First-principles data

| Compound | Case | Method | Remark | Result |
|---|---|---|---|---|
| HCOOH* → HCO* + OH* on Ir(111) precovered with 7.8 Cl atoms/nm² | 1.03 nm² cell | harmonic transition-state theory on r²SCAN+rVV10//rev-vdW-DF2 | the same calculation in rev-vdW-DF2 missed its lab check on clean surfaces' barriers; the layer rearranges into a higher form than its reference, and a lower one may exist; the search may have missed a lower arrangement of the layer | log10 of the forward rate constant in s⁻¹ (200 °C) 0.2; log10 of the forward rate constant in s⁻¹ (300 °C) 1.9; log10 of the forward rate constant in s⁻¹ (400 °C) 3.2; log10 of the backward rate constant in s⁻¹ (300 °C, per site at unit coverages) 8.2; log10 of the reaction probability per collision from the gas (300 °C, if the layer doesn't block it) -10.8 |
| reaction Ru(cymene)(chd)* → Ru(cyclo[CH2CHCHCHCHCH])(cymene)* + H* on Ru(0001) precovered with 5.0 O per nm² | 1.59 nm² cell, chd: 1,3-cyclohexadiene, cymene: p-cymene | harmonic transition-state theory on rev-vdW-DF2 | this method missed its lab check on clean surfaces' barriers; may be too fast, as any rise to the separated fragments isn't counted | log10 of the forward rate constant in s⁻¹ (200 °C) 5.5; log10 of the forward rate constant in s⁻¹ (300 °C) 6.8; log10 of the forward rate constant in s⁻¹ (400 °C) 7.8 |
| the reaction Mo(N(CH3)2)4* → Mo(CH3NCH2)(N(CH3)2)3* + H* on Mo(110) precovered with 5.7 CH3 per nm² | 1.75 nm² cell | harmonic transition-state theory on rev-vdW-DF2 | this method missed its lab check on clean surfaces' barriers; may be too fast, as any rise to the separated fragments isn't counted | log10 of the forward rate constant in s⁻¹ (200 °C) 10.4; log10 of the forward rate constant in s⁻¹ (300 °C) 10.7; log10 of the forward rate constant in s⁻¹ (400 °C) 11.0 |
| the reaction CHCCHCCHC* → CHCCHCCH* + C* on Rh(100) | - | harmonic transition-state theory on r²SCAN+rVV10//rev-vdW-DF2 | the same calculation in rev-vdW-DF2 missed its lab check on barriers; the barrier may be too low, as DFT didn't follow the whole path | log10 of the forward rate constant in s⁻¹ (200 °C) 3.4; log10 of the forward rate constant in s⁻¹ (300 °C) 5.1; log10 of the forward rate constant in s⁻¹ (400 °C) 6.3; log10 of the backward rate constant in s⁻¹ (300 °C, per site at unit coverages) 1.3 |